DFT results

A Zn atom (with a share of the trapped electrons; neighbours O at 1.94, 1.96 and 2.09 Å; nearest metal Ga at 2.43 Å; 4.21 Å from the defect) at interstitial H (charge -1; as a hydroxyl; nearest metals Ga at 2.5 Å, Zn at 2.5 Å, In at 3.0 Å, In at 3.0 Å and Ga at 3.0 Å) in amorphous mixed oxide of indium, gallium and zinc in the atomic proportions 1:3:6 was studied in r2SCAN ΔSCF (remark: not checked against measurements; a learned potential made the glass; it may ionize in a larger cell; metals trap two of the electrons, and in HSE06 such forms are almost never as stable as charge +1; without the cell's charged background, about 0.2 eV higher per unit of positive charge), where its core-level Zn 2p binding-energy shift (relative to its element's mean in the defect-free film) equals -0.46 eV.
Within HSE06 ΔSCF on r2SCAN geometries, a Zn atom (neighbours O at 1.89 and 1.98 Å; H at 1.66 and 1.80 Å; nearest metal Zn at 2.72 Å; 1.66 Å from the defect) at an O vacancy holding two H (charge 0; as two H on metals; the missing O was bonded to 4 Zn; nearest metals Zn at 1.7 Å, Zn at 2.0 Å, Zn at 2.1 Å, Zn at 2.6 Å and In at 3.1 Å) in a-In-Zn-O (cation ratio In:Zn = 1:5) (remark: not checked against measurements; a learned potential made the glass) is found to have a core-level Zn 2p binding-energy shift (relative to its element's mean in the defect-free film) of 0.61 eV.
Within LAK ΔSCF on r2SCAN geometries, a metal with a share of the trapped electrons at an O vacancy holding one H (charge -1; with two electrons trapped on metals) in amorphous In-Ga-Zn oxide (In:Ga:Zn = 1:1:4) (remark: not checked against measurements; a learned potential made the glass; without the cell's charged background, about 0.2 eV higher per unit of positive charge; most sites may ionize in a larger cell; some sites include a lasting rearrangement of the glass; most sites are probably less stable than at charge +1) is found to have a core-level Zn 2p binding-energy shift (relative to its element's mean in the defect-free film, lowest of 14 sites where that is Zn) of -0.34 eV, a core-level Zn 2p binding-energy shift (relative to its element's mean in the defect-free film, highest of 14 sites where that is Zn) of 0.37 eV and a core-level Zn 2p binding-energy shift (relative to its element's mean in the defect-free film, mean over the 9 sites where it's bonded to 3 O) of -0.04 eV.